| compound | space group | method | magnetization M [μB per atom] |
|---|---|---|---|
| AuTi4N3 | P63/mmc | DFT (r2SCAN) | 0.00 |
| ZnInGeAs3 | Cm | r2SCAN+rVV10 | 0.00 |
| CsSr₃Nb₈O₁₆ (cesium strontium niobium oxide) | Pm | DFT (r2SCAN) | 0.00 |
| ZnSn₂O₅ (zinc tin oxide) | Cmcm | DFT (r2SCAN) | 0.00 |
| rock-salt magnesium oxide | - | DFT (r2SCAN) | 0.00 |
| KNi₂AlGe (potassium nickel aluminum germanide) | P4/nmm | r2SCAN+rVV10 | 0.00 |
| CsLa₂CuSe₄ (cesium lanthanum copper selenide) | Cmcm | r2SCAN+rVV10 | 0.00 |
| Ag3Cr2O8 | P21/c | DFT (r2SCAN) | 0.00 |